Simulation summary

Within HSE, AgHg2InS2Se2 (Pc, #7) (remark: doubtful: it includes the strain energy of another functional's geometry) is found to have a configurational energy (Fmm2 ordering taken as zero) of -2.266 meV/atom.
Within r²SCAN, CV2Zr (Cmcm, #63) is found to have an electronic density of states near the Fermi level (within about 0.2 eV) of 0.686 states/eV per atom.
Ba2CuIrO6 (Fm-3m, #225) was studied in GGA-PBEsol, where its volume equals 13.0 Å³ per atom.
COSe (R3m) (at 1 GPa) was studied in rVV10, where its volume equals 20.4 Å³ per atom.
B3Cr (R-3m, #166) was studied in PBEsol+DMFT, where its largest lasting magnetic moment of any d shell in the paramagnetic regime equals 0.092 Bohr magnetons, its maximum equal-time d-shell moment equals 1.848 Bohr magnetons and its ratio of the quasiparticle effective mass to the band mass equals 1.164.
Within LDA, Ag2HgS3SeSn (Pc, #7) is found to have a computed band gap Eg of 0.00 eV.
Within MACE-MPA-0 (machine-learned potential), O8Pb2Si3 (C2/m, #12) is found to have an E_form of -2.34 eV per atom.
Within GGA-PBEsol, NbPd8Ti (P4/m, #83) (under 2 GPa pressure) is found to have a computed band gap Eg of 0.00 eV.
GeSiTaV2Zr (Pm, #6) was studied in r²SCAN, where its computed band gap Eg equals 0.00 eV.
Within HSE, zinc blende AlN (under 3 GPa pressure) is found to have an a of 4.345 Å, a theoretical density of 3.320 g/cm^3, an average nearest-neighbour interatomic distance of 1.881 Å, a min. Al–1NN distance of 1.881 Å, a maximum first-shell bond length around aluminum of 1.881 Å and a dilatation ΔV/V of -1.359 %. In experiments on AlN (P63mc) at ambient pressure, the density is 3.3 g/cm³ (ceramic, 99% purity). In experiments on AlN (zincblende, F-43m) at ambient pressure, a = 4.38 Å (298 K).
post-perovskite CaO3Pt (shear strain of +2.25% between the [100] and [010] directions) was studied in GGA-PBEsol (remark: doubtful), where its mh* (harmonic average over directions) equals 1.980 m_0.
Within LDA, W2B (I4/mcm) (at 6 GPa) is found to have an electronic density of states near the Fermi level (within about 0.2 eV) of 0.582 states/eV per atom.